bare wz-ZnO(101̄0) surface, reaction SiH2(NEt2)2 → SiH2(NEt2)* + NEt2* (dissociative adsorption), in-plane supercell area 1.34 nm² | r2SCAN+rVV10 (remark: crowded by its periodic images; the saddle may be that of another motion) | Bader charge of the reacting Zn atom at the transition state: 1.24 e | Bader charge of the reacting O atom at the transition state: -1.53 e | Bader charge of the reacting Si atom at the transition state: 3.00 e | Bader charge of the reacting N atom at the transition state: -1.12 e